First-principles data

(100) Ge4 Si1 surface (#12), d_slab = 11.6 Å, hydrogen termination / HSE06@PBE / calculated band gap: 1.5 eV; vs experiment: bulk Ge0.8Si0.2 (alloy, Fd-3m): band gap 0.86 eV (single crystal)
Cl3 Cs2 I3 Pt1 (#160) / SevenNet-l3i5 (machine-learned potential) / volume: 40 Å³/atom
Ca1 F8 Mg3 (#71) / DFT (PBE) / mean distance from Ca to its 6 nearest neighbours: 2.227 Å
(11-20) Al2 C1 S1 surface (#156), 5.2 Å thick film / DFT (PBE) / ionization energy: 4.5 eV
K2TaNbO6 (Fm-3m) / r2SCAN meta-GGA (remark: doubtful: it includes the strain energy of another functional's geometry) / energy of mixing from KNbO3 and KTaO3 in the Pm-3m structure: 0.426 meV/atom
KSbS2 (C2/c), (001) surface, 11.7 Å film / DFT (PBEsol) / electron affinity: 3.5 eV
Ga4 S1 Se1 Te6 Tl4 (#38) / DFT (PBE) / mean distance from S to its 2 nearest neighbours: 2.330 Å
Pt1 S1 Se3 Sn1 (#12), two-dimensional (2D) nanosheet, 2L / DFT (PBE) / ionization energy: 5.5 eV
(11-20) C2 Hf1 Si1 surface (#160), 9.8 Å thick film / DFT (PBE) (remark: doubtful: it includes the strain energy of another functional's geometry) / surface energy: 1.3 J/m2
ZrN (I4/mmm), W substituting for Zr, under -0.75% of biaxial strain in the (001) plane, 1 in 16 / DFT-LDA (remark: doubtful: it includes the strain energy of another functional's geometry) / substitution energy: 4.0 eV
Ga3 P2 Sb1 (#156) / DFT (PBE) / density of states within about 0.4 eV of the Fermi level: 0.052 states/eV per atom
wurtzite InN (P63mc), (11-20) surface, 5.3 Å film / DFT (PBE) / ionization energy: 5.2 eV
tetradymite-type Sb2SeTe2, two-dimensional (2D) nanosheet, 1L / r²SCAN+D4 / ionization energy: 5.1 eV
S3 Se1 Sn1 Ti1 (#156), N substitutional on S (site 1 of 3), +1.6% (0001) epitaxial strain, dopant fraction 1/12 / PBE+D3(BJ) (remark: doubtful) / net spin moment of the cell: 0.312 μB / largest spin moment on one atom: 0.181 μB
(11-20) titanium nitride surface (#187), 10.1 Å thick film / DFT (PBE) / work function: 3.5 eV; vs experiment: TiN (Fm-3m): work function 3.75 eV
Cs1 H1 K2 Te1 (#123) / PET-OMat-S (machine-learned potential) / highest zone-centre vibration of the computed cell: 813.1 cm⁻¹
1T-vanadium ditelluride (#164) / DFT (PBE) / net magnetic moment: 0.2 μB/atom
Ca2 Cl2 P2 Sn1 (#6), Si substitutional on P (site 2 of 4), 25% Si doping / DFT (PBEsol) / calculated gap between filled and empty levels: 0.000 eV
Cd1 O3 S3 Zn5 (#156) / r2SCAN meta-GGA / formation energy: -1.1 eV/atom
Bi1 Sb3 Se6 (#8), neutral Sb vacancy (site 2 of 3), supercell size: 30 atoms / PBE+D3(BJ) / calculated gap between filled and empty levels: 0.000 eV
K1 Na1 Se1 (#216), As substitutional on Se, substituted fraction x = 1/8 / r2SCAN meta-GGA / net spin moment of the cell: 1 μB
In1 Sb1 Se3 (#160), two-dimensional (2D) nanosheet, 2L / r²SCAN+D4 (remark: doubtful) / electron affinity: 5.5 eV
Cd2SSe (P3m1), neutral Se-on-S antisite (site 2 of 2), 32-atom cell, from the pure elements / SevenNet-0 (machine-learned potential) / formation energy: 0.0 eV
In2Te5 (Cmc21) / PBE+D3(BJ) (remark: doubtful) / hole mass (harmonic mean over directions): 0.296 m_e